DFT results

DFT (PBEsol) run on ZrGeSb (P4/nmm, #129), under uniaxial strain of +2% in the [001] direction, other dimensions fixed finished: mean density of states in a window of roughly ±0.2 eV centred on E_F = 0.339 states/eV per atom, energy difference ΔE with respect to the unstrained lattice = 5.474 meV per atom, uniaxial stress σ (positive in tension) = 4.094 GPa
DFT (PBEsol) run on Cs2NbF4 (I4/mmm) finished: E_f = -2.28 eV atom⁻¹
r2SCAN-L run on TiSSe (Pnma, #62) (remark: doubtful: it includes the strain energy of another functional's geometry) finished: E_f = -1.25 eV atom⁻¹
PET-MAD-S 1.6 (machine-learned potential) run on Cd2GeS4 (I-4) finished: G_H = 17.86 GPa, Hill Young's modulus E_H = 46.15 GPa, elastic tensor component C11 = 55.34 GPa, elastic tensor component C12 = 38.51 GPa, elastic tensor component C13 = 26.20 GPa, elastic tensor component C33 = 45.90 GPa
r2SCAN+rVV10 run on GeClI (Pnma, #62) finished: lowest optical phonon frequency at Γ (imaginary shown as negative) = 28.93 1/cm
rVV10 run on YZnPS (R-3m, #166) finished: elastic tensor component C13 = 25.39 GPa, elastic tensor component C33 = 45.08 GPa, elastic tensor component C44 = 14.30 GPa, Poisson's ratio (Voigt–Reuss–Hill average) = 0.282
DFT (r2SCAN) run on Sn2PbSi (I-42d), +1% uniaxial strain along [110] finished: a-axis length = 6.424 Å, lattice constant c = 12.57 Å, mass per unit volume = 6.053 g/cm^3, average nearest-neighbor distance = 2.695 Å, distance from tin to the closest atom in its first coordination shell = 2.625 Å, distance from Sn to its farthest first-shell neighbor = 2.914 Å
DFT (r2SCAN) run on In3Al4SbAs6 (Cm, #8) finished: mean Al–neighbor distance (4 nearest neighbors) = 2.497 Å